Crystal  Symmetry  Functional  Remark  Heat of formation [eV per atom]
ZrTiNbAu  P4mm  DFT-r2SCAN  -  -0.28
Rb₂Cd₂SSe₂  C2/m  mBEEF  -  -1.02
BeHgZn₂S₄  R3m  DFT (LDA)  doubtful: it includes the strain energy of another functional's geometry  -0.72
Fe2IrZn  P4/mmm  SevenNet-0 (machine-learned potential)  -  -0.07